Simulation summary

formula & system & method & remark & result \\
\hline
H-covered Si(001)-2×1 & reaction GeCl2(g) + H* → GeHCl2* (insertion in a surface bond) at a surface Si atom, 2.36 nm² cell & r²SCAN+rVV10 & - & TS bond length of the new Ge-Si bond 2.45 Å; TS bond length of the new Ge-H bond 1.71 Å; saddle-point distance R(Si···H) of the bond broken in the reaction 1.87 Å; lower limit on ν$_i$ of the TS imaginary mode 249 1/cm \\
(111) surface of cubic bixbyite In$_2$O$_3$, initially clean, following adsorption of 6.8 HF nm⁻² & removal of one surface atom as H2O(g), A = 1.78 nm² per surface cell & RPBE//r²SCAN+rVV10 & not checked against measurements; a rebuilt layer, which a real surface needn't reach; an upper bound & ΔE$_{removal}$ at the most favorable site found, with any ligands drawn from the surface 0.39 eV \\